Calculations on a Ga atom (neighbours O at 1.84, 1.85 and 1.85 Å; nearest metal Zn at 3.01 Å; 1.9 Å from the defect) with the most spin in its sphere at an O vacancy (charge +1; the missing O was bonded to 1 In, 1 Ga and 2 Zn; nearest metals Ga at 1.9 Å, Zn at 2.2 Å, Zn at 2.2 Å, In at 2.9 Å and Ga at 3.2 Å) in non-crystalline In–Ga–Zn oxide with [In]:[Ga]:[Zn] = 4:2:3 with HSE06 on r2SCAN geometries (remark: not checked against measurements; a learned potential made the glass; this method's Ga and In couplings were 30 to 70% too small in two measured radicals; the isotropic part lacks core polarization; this form is never the stable one in HSE06) yield an isotropic hyperfine coupling a_iso of gallium-69 of 1295 MHz, a ⁶⁹Ga hyperfine tensor principal component with the smallest absolute value of 1230 MHz, a gallium-69 principal hyperfine parameter A of intermediate magnitude of 1232 MHz and a largest-magnitude principal component of the gallium-69 hyperfine interaction of 1421 MHz.
Calculations on the reaction SiCl4 → SiCl3* + Cl* on unpassivated, adsorbate-free p(2x2) Ge(100) with asymmetric surface dimers (1.28 nm² periodic slab, gas held at 10 Pa) with transition-state theory on optB88-vdW//r2SCAN+rVV10 (remark: r2SCAN+rVV10 missed its lab check on sticking probabilities; a lower path may exist; with estimated vibrations) yield an Arrhenius activation energy Ea with the adsorbed state as initial state, T = 250 °C of 0.54 eV, a lg(k/s⁻¹) for the reaction starting from the adsorbed state, 250 °C of 7.9, a base-10 logarithm of the reverse rate coefficient in s⁻¹ at 250 °C of -2.3 and a log10(r_fwd / s⁻¹) per site at 250 °C, reverse reaction neglected of 0.5.
Calculations on NiSi (#62) (MnP-type, b < a < c, equibiaxial tensile strain in the (010) plane, relaxed along the plane normal) with r²SCAN (remark: not well converged with the k-mesh, so an early peak may not be real) yield a mean in-plane Cauchy stress at a biaxial strain of 16% of 21.0 GPa, a mean in-plane Cauchy stress at a biaxial strain of 17% of 22.0 GPa, a mean in-plane Cauchy stress at a biaxial strain of 17.6% of 22.4 GPa, a mean in-plane Cauchy stress at a biaxial strain of 18% of 22.1 GPa, a mean in-plane Cauchy stress at a biaxial strain of 18.5% of 21.3 GPa and a mean in-plane Cauchy stress at a biaxial strain of 19% of 19.6 GPa.
With HSE06 ΔSCF on r2SCAN+rVV10 geometries, we obtain for an F atom (bonded to C) of intact adsorbed CH2F2 on a-Al2O3 (7.2 OH/nm²) (0.90 nm⁻² coverage) (remark: its lab check passed, but had no case like this; one small patch, and a learned potential made the glass; the surface is metastable, as it has a lower form) a F 1s BE (vs. E_vac of the adsorbate-free surface, one-point calibration to experiment) of 693.62 eV.
Calculations on enolic acetylacetone (acacH) on clean Ta(110) (intact molecule, surface coverage 0.81 nm^-2) with rev-vdW-DF2 yield a shortest bond from adsorbate O to surface Ta of 2.14 Å.
Calculations on the reaction Ru(dmbd)(CO)3 → Ru(dmbd)(CO)2* + CO* (dissociative adsorption; dmbd = 2,3-dimethylbutadiene) on Ru(0001)-(2×2)-O surface (0.25 ML, hcp sites) (surface cell area 1.01 nm²) with transition-state theory on r2SCAN+rVV10 (remark: this method missed its lab check on barriers) yield a log₁₀ of the first-order rate constant for reaction from the adsorbed state, in s⁻¹, at 100 °C of 3.0, a log₁₀ of the first-order rate constant for reaction from the adsorbed state, in s⁻¹, at 200 °C of 5.3, a log₁₀ of the first-order rate constant for reaction from the adsorbed state, in s⁻¹, at 300 °C of 6.7 and a log₁₀ of the first-order rate constant for reaction from the adsorbed state, in s⁻¹, at 400 °C of 7.8.
Calculations on the oxidation of the Ge–Si bond in the SiGe cluster model GeH2(SiH3)-SiH3 by HO2⁻ in water (3 more waters included explicitly, 1 mol dm⁻³ etchant, oxidation proceeds stepwise) with r2SCAN-D4/SMD//B3LYP-D4 (remark: this method missed its lab check; the change with temperature is unreliable; ωB97M-V's barriers for Ge and SiGe are far above those from measured etch rates) yield a log10 of the Eyring rate constant per bond (s⁻¹) at 80 °C and 1 M etchant of 6.4.
Calculations on wurtzite ZnO doped with Hf (4.17% of cation sites), charge-compensated by cation vacancies (4.17% of cation sites) (zero pressure, one Zn44Hf2O48 SQS) with LDA (remark: the same calculation in HSE06 missed its lab check) yield a theoretical band gap Eg (counting any defect levels) of 0.61 eV.
With ωB97M-V/C-PCM//B3LYP-D4, we obtain for the solution-phase oxidation by HO2⁻ of the Si–Si linkage in Si(OH)3–SiH3 (a cluster mimicking silicon, with water as solvent) (3 more waters included explicitly, 1 mol dm⁻³ etchant, oxidation proceeds stepwise) (remark: this method missed its lab check; the change with temperature is unreliable) a log10 of the Eyring rate constant per bond (s⁻¹) at 80 °C and 1 M etchant of 8.8.
With ωB97M-V//PBE0-D3(BJ), we obtain for the gas-phase reaction SiCl3(iPr-amd) → SiCl3 + iPr-amd (iPr-amd: N,N'-diisopropylacetamidinato) (remark: not checked against measurements) a bond-breaking enthalpy at 298 K of 424.1 kJ/mol, a Gibbs free energy of reaction at 298 K and 1 bar of 359 kJ/mol, a Gibbs free energy of reaction at 500 K and 1 bar of 314 kJ/mol and a Gibbs free energy of reaction at 700 K and 1 bar of 269 kJ/mol.
Calculations on delta-YH2 (relaxed using the r2SCAN functional) with r2SCAN + Boltzmann transport with a constant mean free path (remark: this method missed its lab check) yield a 1/(e·abs(mean RH)) at 295 K of 48.6 ×10²² cm⁻³ and a Hall mobility per nm of mean free path at 295 K of 0.0852 cm²/Vs.
Calculations on Pt3Tl2 (#194) (relaxed using the r2SCAN functional) with r²SCAN yield a resistivity–mean free path product for transport along a, constant-λ approximation of 74.1 ×10⁻¹⁶ Ω m², a ρλ along the c axis at constant λ of 84.2 ×10⁻¹⁶ Ω m² and a resistivity-mean free path product ρλ in the constant-λ approximation (from the orientationally averaged conductivity) of 77.2 ×10⁻¹⁶ Ω m².
With scalar-relativistic r2SCAN, we obtain for the isolated neutral Ni–Lu diatomic system (spin treatment: unrestricted, state: lowest found) a net unpaired electron count at an internuclear distance of 0.3 Å of 5, a net unpaired electron count at an internuclear distance of 0.35 Å of 5, a net unpaired electron count at an internuclear distance of 0.4 Å of 5, a net unpaired electron count at an internuclear distance of 0.45 Å of 3, a net unpaired electron count at an internuclear distance of 0.5 Å of 3 and a net unpaired electron count at an internuclear distance of 0.6 Å of 3.
Calculations on the W vacancy on bcc W(310) (in a larger cell of 156 sites, ideal cut) with GGA-PBEsol (remark: the same calculation in r2SCAN missed its lab check on pure metals' adatoms) yield a migration barrier along [001] of 2.08 eV and a migration energy Em for motion across [001] of 2.77 eV.
Calculations on rutile-type TiO2 ((110) film at +1% biaxial strain, space group Imma, the ideal rutile cell's axes a ≤ b) with LDA (remark: the same calculation in r2SCAN+rVV10 missed its lab check; r2SCAN+rVV10 missed a lab check of how strain shifts anatase's soft mode; undoped rutile TiO2 comes out much too soft) yield a soft-mode frequency along the a axis of 89 1/cm, a b-axis soft-mode frequency of 89 1/cm, a soft-mode frequency along the c axis of 60 1/cm, a relative weight of the soft mode in the phonon part of the permittivity (E ∥ a) of 0.28, a soft-mode fraction of the ionic dielectric constant along b of 0.28 and a proportion of the ionic dielectric response along c arising from the soft phonon of 0.67.
With r²SCAN, we obtain for a Zn atom (neighbours O at 1.95, 1.96, 1.97 and 2.08 Å; nearest metal Ga at 3.09 Å; 4.89 Å from the defect) at an O vacancy (charge +1; the missing O was bonded to 1 Ga and 3 Zn; nearest metals Ga at 1.8 Å, Zn at 2.1 Å, Zn at 2.7 Å, Ga at 2.8 Å and Zn at 3.1 Å) in Ga-Zn-O in the amorphous phase (Ga:Zn at. ratio 1:1) (remark: a learned potential made the glass; this form is never the stable one in HSE06) a s-orbital spin population in the atom's PAW sphere of 0.003 electrons, a p contribution to the atom's net spin in its projector augmented-wave (PAW) sphere of 0.002 electrons and an atomic d spin population ρd within the PAW radius of 0.003 electrons.